Simulation summary

At the PBEsol level, C7Mo2Si2Ti3 (R3m) (ε_biax = -1.5% in the (0001) plane) (remark: without LO-TO splitting) shows a maximum zone-center phonon frequency (no LO-TO splitting) of 804 cm⁻¹.
At the HSE06 level, AlIrMnTa (F-43m) (uniaxial strain ε = -0.75% along [111]) shows a V/N of 13.9 Å^3/atom.
At the PBEsol level, HfLiPbRh (F-43m) shows a hole conductivity effective mass (directional harmonic mean) of 0.558 m₀, an isotropic shear modulus μ (Hill approximation) of 59.23 GPa, a Young's modulus E in the Hill approximation of 154.5 GPa, a second-order elastic constant C11 of 181.7 GPa and a second-order elastic constant C12 of 106.4 GPa.
At the MS-PBEl level, ordered BeCd0.5Zn0.5Se2 (R3m) shows a computed bandgap of 1.82 eV.
At the LDA level, Al3Rh (P6_3/mmc) (remark: doubtful: it includes the strain energy of another functional's geometry) shows a heat of formation of -0.65 eV/atom.
At the r²SCAN level, Ba2I2MgSe2 (I4/mmm) (remark: without LO-TO splitting) shows a maximum zone-center phonon frequency (no LO-TO splitting) of 282 cm⁻¹.
According to HSE06, RaSe3Sr2 (P-3m1) (ε_biax = +1% in the (11-20) plane) has a computed bandgap of 2.99 eV.
According to PET-OMat-S (machine-learned potential), FeS4Ti4 (I4/m) has a second-order elastic constant C44 of 84.95 GPa, a Γ-point frequency of the computational cell's topmost phonon branch of 374.7 cm⁻¹, an energy relative to the composition-weighted average of Ti5S4 and Fe5S4 in their I4/m forms of -124.6 meV atom⁻¹, a Poisson's ratio (Hill) of 0.258, a longitudinal sound velocity vl (polycrystalline) of 6.657 km/s and a shear sound speed (polycrystalline) of 3.803 km/s.
According to BEEF-vdW, TiTaS (P4/nmm) has a computed bandgap of 0.00 eV.
According to r²SCAN, CoNbRhZn (I-4m2) (at 20 GPa) has a lowest optical phonon frequency at Γ (imaginary shown as negative) of 189.3 cm⁻¹.
At the r2SCAN+rVV10 level, InNiPdSc (F-43m) shows a density of states within about 0.2 eV of the Fermi energy of 0.531 states/eV per atom and an average electron speed at the Fermi level of 5.825 10⁵ m/s.
At the r²SCAN level, Mn2Ge2STe3 (R3m) (remark: not the ground state; without LO-TO splitting) shows a maximum zone-center phonon frequency (no LO-TO splitting) of 205 cm⁻¹.